Simulation summary

Compound, Space group, expt., Theory, Result
Ba2NiUO6, Fm-3m, -, r²SCAN+U, D_calc 7.61 g/cm³; energy above the lowest-energy combination of other phases -11 meV/atom
FeCo2, I4/mmm, -, r²SCAN, D_calc 8.56 g/cm³; energy above the lowest-energy combination of other phases 6 meV/atom; E_coh per atom 4.83 eV atom⁻¹; density of states at the Fermi level 0.61 per eV per atom
Zn3Ni3(AsO4)4, P2_1/c, -, r²SCAN+U, D_calc 4.95 g/cm³; energy above the lowest-energy combination of other phases 49 meV/atom
Pu2C3-type Th2C3, -, -, r²SCAN, D_calc 10.56 g/cm³; energy above the lowest-energy combination of other phases 22 meV/atom; E_coh per atom 7.32 eV atom⁻¹; density of states at the Fermi level 0.37 per eV per atom
1T-VCl2, P-3m1, "density = 3.09 g/cm³ (293 K), cohesive energy = 3.98 eV per atom (heats of formation)", r²SCAN+rVV10, D_calc 3.20 g/cm³; energy above the lowest-energy combination of other phases -191 meV/atom; E_coh per atom 4.29 eV atom⁻¹
SrRh2Sb2, P4/nmm, -, r²SCAN+rVV10, D_calc 8.17 g/cm³; energy above the lowest-energy combination of other phases -16 meV/atom; E_coh per atom 4.62 eV atom⁻¹; density of states at the Fermi level 0.49 per eV per atom
ScMg2Zn, I4/mmm, -, r²SCAN, D_calc 3.28 g/cm³; energy above the lowest-energy combination of other phases 10 meV/atom; E_coh per atom 2.42 eV atom⁻¹; density of states at the Fermi level 0.40 per eV per atom
Nb6Co16Si7, Fm-3m, -, r²SCAN, D_calc 8.10 g/cm³; energy above the lowest-energy combination of other phases -6 meV/atom; E_coh per atom 5.53 eV atom⁻¹; density of states at the Fermi level 0.63 per eV per atom
BeHCl, Cmc2_1, -, rev-vdW-DF2, D_calc 1.76 g/cm³; energy above the lowest-energy combination of other phases 1 meV/atom
Sm4RhIn, F-43m, -, r²SCAN, D_calc 8.13 g/cm³; energy above the lowest-energy combination of other phases -10 meV/atom; density of states at the Fermi level 0.72 per eV per atom
SrCu3As2, C2/m, -, r²SCAN, D_calc 6.62 g/cm³; energy above the lowest-energy combination of other phases 5 meV/atom; E_coh per atom 3.71 eV atom⁻¹; density of states at the Fermi level 0.28 per eV per atom
RuMo2Se4, P-1, -, r²SCAN, D_calc 6.64 g/cm³; energy above the lowest-energy combination of other phases -33 meV/atom; E_coh per atom 4.63 eV atom⁻¹
Ba2GeAs2, P21/c, -, r²SCAN, D_calc 5.19 g/cm³; energy above the lowest-energy combination of other phases -16 meV/atom; E_coh per atom 3.84 eV atom⁻¹
Ba3Lu2In2O9, R32, -, r²SCAN, D_calc 7.44 g/cm³; energy above the lowest-energy combination of other phases 33 meV/atom; E_coh per atom 5.66 eV atom⁻¹
HfTi4N4, C2/m, -, r²SCAN, D_calc 7.11 g/cm³; energy above the lowest-energy combination of other phases 53 meV/atom; E_coh per atom 6.68 eV atom⁻¹; density of states at the Fermi level 0.57 per eV per atom
LaCuTe2, P21/c, -, r²SCAN, D_calc 6.70 g/cm³; energy above the lowest-energy combination of other phases 30 meV/atom; E_coh per atom 4.28 eV atom⁻¹
perovskite YScO3, -, "density = 4.931 g/cm³ (perovskite, from unit-cell volume)", r²SCAN+rVV10, D_calc 4.97 g/cm³; energy above the lowest-energy combination of other phases 3 meV/atom; E_coh per atom 7.32 eV atom⁻¹
Sc2SeS, P6_3/mmc, -, r²SCAN, D_calc 4.41 g/cm³; E_coh per atom 5.40 eV atom⁻¹; density of states at the Fermi level 0.351 per eV per atom
SrZrF6, Cmme, -, r²SCAN+rVV10, D_calc 4.47 g/cm³; energy above the lowest-energy combination of other phases -3 meV/atom; E_coh per atom 5.86 eV atom⁻¹
YPt5Al2, I4/mmm, -, r²SCAN, D_calc 14.70 g/cm³; energy above the lowest-energy combination of other phases -43 meV/atom; E_coh per atom 6.10 eV atom⁻¹; density of states at the Fermi level 0.19 per eV per atom
SrLa2WO7, P2_1/c, -, r²SCAN, D_calc 7.01 g/cm³; energy above the lowest-energy combination of other phases -17 meV/atom; E_coh per atom 6.69 eV atom⁻¹
CaIn2Bi2, P6_3/mmc, -, r²SCAN+rVV10, D_calc 6.77 g/cm³; energy above the lowest-energy combination of other phases 2 meV/atom; E_coh per atom 2.93 eV atom⁻¹; density of states at the Fermi level 0.05 per eV per atom
PrThPd6, P4/mmm, -, r²SCAN, D_calc 11.44 g/cm³; energy above the lowest-energy combination of other phases -9 meV/atom; density of states at the Fermi level 0.14 per eV per atom
ZnGa2TeSe3, P2/m, -, r²SCAN+rVV10, D_calc 5.40 g/cm³; energy above the lowest-energy combination of other phases 96 meV/atom; E_coh per atom 3.21 eV atom⁻¹